Within PBEsol on HSE06 geometries, the $\mathrm{Al_{Hf}}$–$\mathrm{Vac_{O}}$ center in baddeleyite-type HfO$_2$ (charge +2, spin 1/2, on the O site with 3 Hf at a mean 2.08 Å, about C1 symmetry, nucleus: O with 1 Al at 1.86 Å and 1 Hf at 2.13 Å, with the most spin) is found to have an isotropic hyperfine interaction with the oxygen-17 nucleus of -28.1 MHz, an electron–nuclear dipolar coupling constant T for ¹⁷O (A∥ = A$_{iso}$ + 2T) of -95.0 MHz, a ¹⁷O quadrupolar coupling constant C$_Q$ of -8.43 MHz and a Voronoi atomic spin population ρ of 0.626 electrons.
Within DD-PBE0 on HSE06 geometries, the $\mathrm{Ge_{Si}}$–$\mathrm{F_{i}}$ center in alpha-quartz SiO$_2$ (charge 0, spin 1/2, about C1 symmetry, nucleus: O with 2 Si at 1.61 Å, 2.75 Å from the atom with the most spin) (remark: HSE06, which gave the structure, may spread the hole too far) is found to have an isotropic hyperfine interaction with the oxygen-17 nucleus of -6.46 MHz, an electron–nuclear dipolar coupling constant T for ¹⁷O (A∥ = A$_{iso}$ + 2T) of -2.44 MHz, a ¹⁷O quadrupolar coupling constant C$_Q$ of -5.68 MHz and a Voronoi atomic spin population ρ of 0.011 electrons.